First-principles data

When B_Mo in Mo(111) (site depth 5.2 Å) is calculated with rev-vdW-DF2, the perpendicular height of boron measured from the outermost atoms of the clean surface is -5.58 Å, the off-site relaxation distance of boron is 0.70 Å, the distance from the boron atom to its nearest molybdenum neighbor is 2.32 Å, the Bader charge of the boron atom is -0.68 e and the maximum displacement of the host atoms is 0.14 Å.
We ran r2SCAN+rVV10 on the reaction Si-O + HF → Si-F + H-O of one molecule with one Si-O bond in densified amorphous SiO2 (at one 1.62 Å bond picked as typical, with the attacked Si bonded to 4 O, and the leaving O to 2 Si at an angle of 139° to the bond, in the product) (remark: the glass is a bond-switching model; the attacked bond doesn't fully break) and found that its Bader charge on the attacked Si atom is 3.28 e, its AIM charge on the departing oxygen atom is -1.52 e, its QTAIM charge of the molecule's F atom is -0.87 e and its partial charge (Bader) on the transferred H is 0.68 e.
When pinacolborane adsorbed on amorphous Al2O3 with 7.2 OH/nm² (1.11 nm² periodic slab model) is calculated with transition-state theory on r2SCAN+rVV10 (remark: not checked against measurements; includes a surface proton's move; one patch of a glass that a learned potential made; the slab has a lower form), the Arrhenius E_des for intact molecular desorption at 250 °C is 1.23 eV, the base-10 logarithm of the Arrhenius A factor for non-dissociative desorption in s⁻¹ at 250 °C is 18.5, the log10 of the first-order rate constant for molecular desorption in s⁻¹ at 150 °C is 3.7, the log10 of the first-order rate constant for molecular desorption in s⁻¹ at 250 °C is 6.6, the log10 of the first-order rate constant for molecular desorption in s⁻¹ at 350 °C is 8.5 and the log10 of the first-order rate constant for molecular desorption in s⁻¹ at 450 °C is 9.8.
When a (101) superlattice of rutile TiO2 and SiO2 (1 and 3 cation planes in turn, stress-free, space group P21, the ideal rutile cell's axes) is calculated with LDA (remark: the same calculation in r2SCAN+rVV10 missed its lab check; functionals disagree on how polar it is; the cell is polar, so this may be a frozen ferroelectric's response; undoped rutile TiO2 comes out much too soft), the frequency of the soft mode polarized along a is 110 cm-1, the frequency of the b-polarised soft phonon is 100 cm-1, the frequency of the soft mode polarized along c is 110 cm-1, the ratio of the soft-mode dielectric strength to the ionic permittivity along a is 0.61, the relative contribution of the soft mode to the lattice dielectric constant along b is 0.69 and the fractional soft-mode contribution to ε_ion along c is 0.17.
When an F atom (bonded to C; one of 2 alike) of intact adsorbed CHF3 on amorphous HfO2 with 6.7 OH groups/nm² (coverage 0.84 × 10¹⁴ cm⁻²) is calculated with HSE06 ΔSCF on r2SCAN+rVV10 geometries (remark: not checked against measurements; one small patch, and a learned potential made the glass), the F 1s core-electron binding energy shift (ΔCEBE) relative to F bound to C in an isolated CHF3 molecule is -1.18 eV.
We ran HSE06 ΔSCF on r2SCAN geometries on a Ga atom (neighbours O at 1.85, 1.89, 1.92, 2.06 and 2.30 Å; nearest metal Zn at 3.05 Å; 2.83 Å from the defect) at interstitial H (charge +1; as a hydroxyl; nearest metals Zn at 2.5 Å, In at 2.7 Å, Ga at 2.8 Å, Ga at 3.0 Å and In at 3.1 Å) in amorphous multicomponent oxide with In, Ga and Zn cations in a mole ratio of 3:1:2 (remark: not checked against measurements; a learned potential made the glass; the structure isn't a minimum in HSE06; without the cell's charged background, about 0.2 eV higher per unit of positive charge) and found that its Ga 2p chemical shift in binding energy, referenced to the average of all Ga sites in the defect-free film is 0.58 eV.
When the reaction Hf(NMe2)4 → C8H23HfN4* + H* (by C-H scission; Hf(NMe2)4 = tetrakis(dimethylamido)hafnium) at a full inhibitor layer of trichloro(propyl)silane (bound by Si(nPr)Cl3 → SiC3H7Cl* + 2 Cl*; 1.3 per nm²) on clean Ru(0001) (surface cell area 1.57 nm², p = 10 Pa) is calculated with transition-state theory on optB88-vdW//r2SCAN+rVV10 (remark: not checked against measurements; with estimated vibrations), the Arrhenius activation energy at 250 °C, relative to the adsorbed state is 0.50 eV, the log10 of the surface reaction rate constant relative to the adsorbed state, k in s⁻¹, T = 250 °C is 8.2, the base-10 logarithm of the reverse rate coefficient in s⁻¹ at 250 °C is 5.8 and the log10 of the fraction of impinging molecules that react at 250 °C is -0.1.
We ran ωB97M-V//ωB97X-D3(BJ) on the gas-phase ligand exchange Mo((CH3)3CN)2(N(CH3)2)2 + Si2H6 → MoH((CH3)3CN)2(N(CH3)2) + CH3N(CH3)SiH2SiH3 (remark: not checked against measurements) and found that its enthalpy barrier at 298 K with respect to the free reactants on the singlet potential energy surface is 39.2 kJ/mol.